Within r²SCAN on HSE06 geometries, Os substituting for Si (Os<sub>Si</sub>) in 4H-carborundum (4H polytype, charge -1, spin 1/2, on the hexagonal site of Si, about Cs symmetry, nucleus: C with 3 Si at 1.85 to 1.88 Å and 1 Os at 2.00 Å, 2.0 Å from the atom with the most spin, mean of 2 alike) is found to have a spin-up minus spin-down electron count in the atom's Voronoi cell of 0.037 electrons. Within ωB97X-D3(BJ), the gas-phase formation of Ta(CH<sub>3</sub>)(OH)<sub>2</sub>Cl<sub>2</sub> and CH<sub>4</sub> from Ta(CH<sub>3</sub>)<sub>2</sub>(OH)Cl<sub>2</sub> and H<sub>2</sub>O by protonolysis is found to have a Ta–C interatomic distance for the bond that reacts in the first reactant of 2.15 angstrom, a Ta-C Mayer BO (reacting bond, reactant 1) of 1.09, an atomic charge of Ta in the first reactant from Hirshfeld population analysis of 0.70 e, a second reactant's reacting H–O bond length of 0.96 angstrom and a Mayer bond order of the reacting H-O bond in the second reactant of 1.00. Within optB88-vdW//rev-vdW-DF2, the Si-terminated HfSi(210) slab with SiHBr adsorbed (bulk axes b < c < a) (remark: the same calculation in rev-vdW-DF2 missed its lab check) is found to have a reaction energy to form it from the gases SiH<sub>4</sub>, HBr and H<sub>2</sub> of -1.88 eV. A surface W atom (bonded to 10 W, and to O and C of the adsorbate; 0.1 Å above the adsorbate-free surface's top heavy atom; one of 2 alike) beside intact adsorbed RuCpEt(CO)2 on bare W(110) (coverage 0.88 per nm²) was studied in r²SCAN on r²SCAN+rVV10 geometries, where its atoms-in-molecules (AIM) charge on W in the ground state equals 0.42 e and its Q<sub>Bader</sub> of W (final state, incl. core-hole charge) equals -0.17 e.